DFT results

1. Co8NiPt2 (space group Cm): r2SCAN+rVV10 density of states within about 0.4 eV of the Fermi level 0.841 states/eV per atom, spin polarisation near the Fermi level -69.82 %, largest spin moment on one atom 2.056 μB
2. D019 Ti<sub>3</sub>In: AM05 density of states within about 0.4 eV of the Fermi level 1.252 states/eV per atom
3. tetragonal rutile VO<sub>2</sub>: r2SCAN+D3(BJ) density of states within about 0.4 eV of the Fermi level 0.460 states/eV per atom, spin polarisation near the Fermi level 99.55 %, largest spin moment on one atom 0.954 μB
4. Hf<sub>6</sub>SiBi<sub>2</sub> (space group P31m), neutral Bi vacancy (V<sub>Bi</sub>), cell size N<sub>atoms</sub> = 27: LAK density of states within about 0.4 eV of the Fermi level 0.527 states/eV per atom
5. CaPd<sub>4</sub>In<sub>2</sub>Sn (space group R-3m), neutral antisite Ca on the In sublattice (Ca<sub>In</sub>), cell size N<sub>atoms</sub> = 32: r2SCAN-L density of states within about 0.4 eV of the Fermi level 0.342 states/eV per atom
6. Sn<sub>2</sub>GeSi<sub>4</sub>C<sub>3</sub> (space group Cm): DFT (PBEsol) density of states within about 0.4 eV of the Fermi level 0.186 states/eV per atom
7. Mg<sub>6</sub>Pd<sub>2</sub>Zn (space group P-3m1), Ag on the Mg site (Ag<sub>Mg</sub>) (next to 3 Mg, 3 Pd and 1 Zn), 1 in every 24 substituted: r2SCAN+SOC density of states within about 0.4 eV of the Fermi level 0.280 states/eV per atom
8. Ni<sub>5</sub>Cu<sub>3</sub> (space group R-3m), neutral antisite Cu on the Ni sublattice (Cu<sub>Ni</sub>) (site 2 of 3), cell size N<sub>atoms</sub> = 32: DFT (PBEsol) density of states within about 0.4 eV of the Fermi level 1.283 states/eV per atom, spin polarisation near the Fermi level -34.17 %, net spin moment of the cell 6.953 μB, largest spin moment on one atom 0.400 μB
9. Pt<sub>2</sub>PdGe (space group Fmmm): hybrid DFT (HSE06) density of states within about 0.4 eV of the Fermi level 0.211 states/eV per atom
10. Ca<sub>2</sub>ZnGa<sub>4</sub>Al<sub>3</sub> (space group P-4m2): hybrid DFT (HSE06) density of states within about 0.4 eV of the Fermi level 0.191 states/eV per atom
11. PdRh2Se4 (space group I41/amd): OFR2 density of states within about 0.4 eV of the Fermi level 0.544 states/eV per atom
12. B82-Zr<sub>2</sub>Al (space group P6<sub>3</sub>/mmc): DFT (r2SCAN) density of states within about 0.4 eV of the Fermi level 0.879 states/eV per atom, shear modulus (Hill average) 59.17 GPa, Young's modulus (Hill average) 150.0 GPa, elastic constant C11 187.1 GPa, elastic constant C12 91.99 GPa, elastic constant C13 52.36 GPa
13. Co<sub>6</sub>Ga<sub>5</sub>Ge (space group Cmmm): DFT-LDA density of states within about 0.4 eV of the Fermi level 0.724 states/eV per atom
14. CaTi2O4 (space group Cmcm): AM05 density of states within about 0.4 eV of the Fermi level 0.423 states/eV per atom
15. A15 Nb<sub>3</sub>Ge (space group Pm-3n), Ni on the Nb site (Ni<sub>Nb</sub>), 1 in every 24 substituted: HISS density of states within about 0.4 eV of the Fermi level 0.652 states/eV per atom
16. Hf<sub>3</sub>V<sub>2</sub>Se<sub>9</sub>Te (space group P3m1), neutral O interstitial (O<sub>i</sub>), cell size N<sub>atoms</sub> = 45: BEEF-vdW (remark: doubtful) density of states within about 0.4 eV of the Fermi level 0.431 states/eV per atom, spin polarisation near the Fermi level 47.86 %, net spin moment of the cell 4.817 μB, largest spin moment on one atom 1.567 μB